DFT results

Task: estimate the GGA-PBEsol result for Na9NTe3 in Pm-3m, cubic.
Answer: E_form -0.55 eV atom⁻¹

Q: What does WC give for anti-CdI2-type dititanium monoxide?
A: The E_form is -1.90 eV atom⁻¹.

Task: estimate the GGA-PBEsol result for MoPt3 in P63/mmc, hexagonal.
Answer: E_form -0.26 eV atom⁻¹

Q: What does revTPSS give for Pb3Zn3S2Se4 in P-3m1, trigonal (remark: doubtful: it includes the strain energy of another functional's geometry)?
A: The E_form is -0.46 eV atom⁻¹.